{"formula": "RbKTeO3", "sg": "P321", "xc": "r²SCAN", "splitting of the top two valence bands [eV]": 0.00}